DFT results

At the PBEsol level, Ni substituting for Li (next to 1 Co, 3 Cu and 4 Li) in Li4CoCuIn2 (R3m) (1 in 16) (remark: doubtful) shows a M_tot per cell of 0.364 μ_B and a maximum spin magnetic moment on a single atom of 0.932 μ_B.
According to r2SCAN, Ga substituting for Ni in MnNiF4 (Cmmm) (1 in 4) has a M_tot per cell of 15 μ_B and a maximum spin magnetic moment on a single atom of 4.206 μ_B.
At the r2SCAN level, a neutral B vacancy defect (VB) in AlBNP (P3m1) (36-site supercell) shows a M_tot per cell of 1.023 μ_B and a maximum spin magnetic moment on a single atom of 0.081 μ_B.
According to PBE+D3(BJ), V substituting for W (site 3 of 4) in W4SSe7 (P3m1) (1 in 12) (remark: doubtful) has a M_tot per cell of 0.114 μ_B and a maximum spin magnetic moment on a single atom of 0.060 μ_B.